Simulation summary

trigonal CsAgZrF6 [P312, no. 149], neutral F vacancy defect, supercell size: 54 atoms; N12 (remark: doubtful); total magnetic moment per cell 0.000 μ_B; maximum spin magnetic moment on a single atom 0.000 μ_B
tetragonal spinel ZnV2O4, K substitutional on vanadium, on 1 of 8 sublattice sites; hybrid DFT (HSE06) (remark: not the ground state); total magnetic moment per cell 12 μ_B; maximum spin magnetic moment on a single atom 1.608 μ_B
gamma-InSe [R3m, no. 160], Pt substitutional on In (site 2 of 2), on 1 of 14 sublattice sites; r2SCAN+rVV10; total magnetic moment per cell 1 μ_B; maximum spin magnetic moment on a single atom 0.363 μ_B
triclinic RbSO4F [P-1, no. 2], P substitutional on S, 25% P substitution; DFT (LDA); total magnetic moment per cell 1 μ_B; maximum spin magnetic moment on a single atom 0.380 μ_B
rhombohedral Ti4Pt4Ge3Si [R3m, no. 160], vanadium substitutional on Ti (site 1 of 4), on 1 of 12 sublattice sites; DFT (r2SCAN); total magnetic moment per cell 1 μ_B; maximum spin magnetic moment on a single atom 1.341 μ_B
1T-VS2 [P-3m1], Sc substituting for V, 1 in 9; HISS (remark: doubtful: the run may have ended in a false, metastable or unconverged electronic or spin state); total magnetic moment per cell 8 μ_B; maximum spin magnetic moment on a single atom 1.584 μ_B
Ag2CdSiS4 [Pmn21], V substituting for Ag, 1 in 8; OFR2; total magnetic moment per cell 3.926 μ_B; maximum spin magnetic moment on a single atom 2.747 μ_B
monoclinic In4Al2NP5 [Pm, no. 6], Ge substitutional on P (site 4 of 5), on 1 of 10 sublattice sites; r2SCAN+D3(BJ)-ATM (remark: doubtful: the moment doesn't fit the electron count, so bands are partly filled on this k-mesh); total magnetic moment per cell 0.639 μ_B; maximum spin magnetic moment on a single atom 0.148 μ_B
tetragonal MgC2 [P42/mnm, no. 136], Se substitutional on C, on 1 of 32 sublattice sites; mBJ; total magnetic moment per cell 2 μ_B; maximum spin magnetic moment on a single atom 0.700 μ_B
CaGa4O7 [C2/c], Mo substituting for Ga (site 2 of 2), 1 in 16; r2SCAN+rVV10; total magnetic moment per cell 1 μ_B
monoclinic Mg2Cd2Se3Te [C2, no. 5], Cu substitutional on Cd, 12.5% Cu substitution; DFT (LDA); total magnetic moment per cell 0.939 μ_B; maximum spin magnetic moment on a single atom 0.274 μ_B
MnSb2S4 [P-1], Se substituting for S (site 4 of 4), 1 in 16; MS2 (remark: not the ground state); total magnetic moment per cell 20 μ_B; maximum spin magnetic moment on a single atom 4.360 μ_B
Zn2SnSiN4 [I-4], neutral Sn vacancy, 40-atom cell; optB86b-vdW; total magnetic moment per cell 4 μ_B; maximum spin magnetic moment on a single atom 0.497 μ_B
tetragonal FeGa3 [P42/mnm, no. 136], Ni substitutional on Ga (3-fold site), on 1 of 24 sublattice sites; DFT (PBEsol) (remark: doubtful: the moment doesn't fit the electron count, so bands are partly filled on this k-mesh); total magnetic moment per cell 0.752 μ_B; maximum spin magnetic moment on a single atom 0.661 μ_B
orthorhombic LaCuO3 [Ama2, no. 40], Zr substitutional on La, on 1 of 8 sublattice sites; DFT (PBEsol); total magnetic moment per cell 0.997 μ_B; maximum spin magnetic moment on a single atom 0.126 μ_B
trigonal Mo2VSe2Te4 [P3m1, no. 156], neutral Se vacancy defect (site 2 of 2), supercell size: 36 atoms; hybrid DFT (HSE06) (remark: doubtful: the moment doesn't fit the electron count, so bands are partly filled on this k-mesh); total magnetic moment per cell 6.5 μ_B; maximum spin magnetic moment on a single atom 1.803 μ_B; computed gap between the highest occupied and lowest unoccupied levels 0.000 eV